Calculated properties

## calcium titanium nitride CaTiN2 (space group R-3m), at the lattice parameters of CaHfN2
r²SCAN results
calculated lowest direct band-gap energy E_dir: 1.361 eV

## Mg-Al compound MgAl8 (space group I4/mmm)
HSE results
remark: without LO-TO splitting
maximum zone-center phonon frequency (no LO-TO splitting): 294 cm⁻¹

## CSi3 (space group C2/m)
r²SCAN results
C-site bond length averaged over the 4 nearest neighbours: 1.921 angstrom

## europium manganese cobalt phosphide EuMnCoP2 (space group I-4m2)
PET-OMat-S (machine-learned potential) results
lowest zone-center optical phonon frequency (negative if imaginary): 112.0 cm⁻¹

## In2GaAsSb2 (space group P3m1)
DFT-LDA results
volume: 29.7 Å³ per atom

## Ta-W-Al compound Ta2W2Al (space group I4/mmm)
r²SCAN results
volume: 16.6 Å³ per atom

## Mn-Co-Ni compound MnCo5Ni2 (space group I4/mmm), at the lattice parameters of MnCo5Pt2
HSE results
calculated electronic band gap: 0.00 eV

## NaTl3Br4 (space group Cmmm), +2% uniaxial strain along [010]
r²SCAN0+SOC results
calculated lowest direct band-gap energy E_dir: 3.350 eV

## Nb2Cr3Mo (space group R-3m), +1% biaxial strain in the (0001) plane
r²SCAN+SOC results
volume: 14.7 Å³ per atom

## lanthanum yttrium copper oxide La2YCu3O6 (space group C2/m)
PBEsol+U results
remark: doubtful: it includes the strain energy of another functional's geometry
energy of mixing ΔE_mix (reference states: YCuO2 and LaCuO2, both in space group R-3m): 9.304 meV/atom

## Ti3Ga (space group I4/mmm)
GGA-PBEsol results
e-ph resistivity at 300 K (I ∥ ab): 31.48 μΩ cm
c-axis ρ_e-ph at 300 K: 105.5 μΩ cm
EPC constant λ: 0.489
electron MFP at 300 K: 3.148 nm

## lanthanum bismuth oxide LaBiO4 (space group C2/c)
GGA-PBEsol results
remark: doubtful
static dielectric constant: 18.0

## Ga3AlNAs3 (space group Cm)
r²SCAN results
formation energy: -0.40 eV/atom

## ordered AlP0.8As0.2 (space group I-4m2)
PET-OMAD-S (machine-learned potential) results
volume: 20.9 Å³ per atom

## scandium nitride Sc2N (space group R-3m)
GGA-PBEsol results
elastic Debye temperature θ_D: 534.1 K

## Mg-Au-Ag compound Mg3Au2Ag (space group P4/mmm), at the lattice parameters of Mg3Ir2Ag
GGA-PBEsol results
mean density of states in a window of roughly ±0.2 eV centred on E_F: 0.250 states/eV per atom
unscreened plasma energy averaged over polarisation directions: 8.318 eV
ab-plane unscreened plasma frequency: 8.508 eV
Drude ħω_p (c-axis component): 7.922 eV
orientation-averaged ρλ product: 9.310 10⁻¹⁶ Ω m²
ab-plane ρ × λ: 8.909 10⁻¹⁶ Ω m²